DFT results

We ran r2SCAN+D4 on triclinic NH$_{4}$HPBr$_{3}$ (P-1, No. 2) and found that its density is 2.70 g/cm³. We ran r2SCAN on monoclinic Sr$_{2}$InTaO$_{6}$ (P2$_{1}$/c, No. 14) and found that its density is 6.94 g/cm³, its energy above competing phases is 65 meV/atom and its cohesive energy is 6.01 eV/atom. We ran HSE06 on rhombohedral LiScS$_{2}$ (R-3m, No. 166) and found that its net magnetic moment is 0.00 μB/atom. We ran r2SCAN+rVV10 on monoclinic RbTaReO$_{6}$ (Cm, No. 8) and found that its density is 6.66 g/cm³, its energy above competing phases is 57 meV/atom and its cohesive energy is 6.21 eV/atom. When BaAlSi (P-6m2) is calculated with r2SCAN, the bulk modulus is 52 GPa. We ran r2SCAN on monoclinic LiCa$_{2}$Ir$_{2}$ (C2/c, No. 15) and found that its net magnetic moment is 0.00 μB/atom. We ran r2SCAN on tetragonal CoBC$_{4}$N$_{4}$ (P4$_{2}$/mmc, No. 131) and found that its volume is 26.8 Å³/atom. Experimentally, Sr2FeMoO6 (I4/mmm) has a saturation moment per atom of 0.3 μB (double perovskite, polycrystal, reduced by Fe/Mo antisite disorder). We ran r2SCAN+U on double perovskite SFMO (I4/mmm, No. 139) (remark: the magnetic order is undecided) and found that its net magnetic moment is 0.40 μB/atom.